We ran r2SCAN on a (100) slab of half-Heusler yttrium platinum antimonide (top layer a half layer of Pt, then YSb, from the bulk band edges) and found that its ionization energy is 3.89 eV.

When the N$_{\mathrm{S}}$ defect in B3 beryllium sulphide (in the growth that favours it most) is calculated with r2SCAN with HSE06 band edges (remark: further charges may be stable), the defect formation energy with E$_{F}$ halfway between the VBM and CBM is 1.11 eV.

We ran r2SCAN+U on a (10$\bar{1}$1) slab of Sr$_{6}$Ni$_{5}$O$_{15}$ [R32, #155] (top layer SrO, then Ni, from the bulk band edges) and found that its ionization energy is 4.38 eV.

When the V$_{\mathrm{Y}}$ defect in orthorhombic Y$_{2}$TiO$_{5}$ (site 4c at 0.14 0.25 0.56) is calculated with r2SCAN with HSE06 band edges, the charge-state transition level (3-/2-) referenced to the VBM is 1.98 eV and the charge-state transition level (3-/2-) under the CBM is 3.21 eV.